Calculated properties

crystal, symmetry, case, method, result
ordered Mg₀.₅Zn₀.₅O, "Pmc2₁, No. 26", "palladium dopant on a magnesium site (Pd_Mg), chemically ordered alloy", r2SCAN, "distance from the Pd atom to its nearest neighbour, O (charge -1) 2.08 Å; displacement of the Pd atom from the lattice site (charge -1) 0.63 Å"
ordered Hf₀.₅Zr₀.₅O₂, "P1̄, No. 2", "palladium in an interstitial position (Pdᵢ), chemically ordered alloy", r2SCAN, "distance from the Pd atom to its nearest neighbour, O (charge +3) 1.99 Å; distance from the Pd atom to its nearest neighbour, O (charge +2) 2.00 Å; distance from the Pd atom to its nearest neighbour, O (charge +1) 2.13 Å; distance from the Pd atom to its nearest neighbour, O (charge 0) 2.06 Å; distance from the Pd atom to its nearest neighbour, O (charge -2) 2.14 Å; distance from the Pd atom to its nearest neighbour, O (charge -3) 2.16 Å"